DFT results

Formula & Symmetry & Case & Method & Result \\
\hline
Ga$_2$AlSbAs$_2$(11$\bar{2}$0) surface & P3m1, No. 156 & film thickness 6.2 Å & DFT (PBEsol) & EA 4.9 eV \\
InGa$_2$As$_3$ & Cm, No. 8 & - & r2SCAN meta-GGA & average distance between As and its 4 nearest neighbours 2.520 Å \\
Li$_2$MgZrO$_4$ & I$\bar{4}$m2, No. 119 & - & r2SCAN meta-GGA & computed VBM–CBM gap 3.7 eV \\
ordered Sn$_{0.25}$Ge$_{0.75}$(10$\bar{1}$0) surface & P$\bar{3}$m1, No. 164 & slab thickness 10.8 Å, H-passivated & r2SCAN meta-GGA & slab thickness between the outermost non-H nuclei 9.743 Å; minimum pair distance r$_{min}$ (H atoms omitted) 2.436 Å \\